antiperovskite AlLa3N (Pm-3m, No. 221), at the r2SCAN equilibrium geometry by PBEsol + Boltzmann transport with a constant mean free path (remark: not checked against measurements; without dispersion, so weakly bound layers or chains may lie too far apart) -> transverse ordinary magnetoresistance Δρ/ρ_0 (three-axis mean, B × mean free path = 100 T·nm) 1.3 %, transverse ordinary magnetoresistance Δρ/ρ_0 (three-axis mean, B × mean free path = 1000 T·nm) 30 %, orbital contribution to the longitudinal magnetoresistance at Bλ = 100 T nm, averaged over x, y and z 0.48 %, orbital contribution to the longitudinal magnetoresistance at Bλ = 1000 T nm, averaged over x, y and z 6.7 %
Sn6Zn3Ca2 (Cmcm, No. 63), r2SCAN-relaxed structure, c < a < b by LAK + Boltzmann transport with a constant mean free path (remark: not checked against measurements) -> transverse ordinary magnetoresistance Δρ/ρ_0 (three-axis mean, B × mean free path = 100 T·nm) 9.4 %, transverse ordinary magnetoresistance Δρ/ρ_0 (three-axis mean, B × mean free path = 1000 T·nm) 180 %, orbital contribution to the longitudinal magnetoresistance at Bλ = 100 T nm, averaged over x, y and z 4.3 %, orbital contribution to the longitudinal magnetoresistance at Bλ = 1000 T nm, averaged over x, y and z 55 %